Simulation summary

RuFe₂Al₃ in P4/mmm was studied in DFT (PBEsol), where its formation energy per atom equals -0.4 eV/atom. Within LAK, Ni₆CuAgAl₄ in I4/mmm (remark: doubtful: it includes the strain energy of another functional's geometry) is found to have a formation energy per atom of -0.3 eV/atom.